Task: estimate the r2SCAN with the coupling to phonons result for YScS₂ in R3̄m.
Answer: γ (r2SCAN) 7.93 mJ/(mol K²)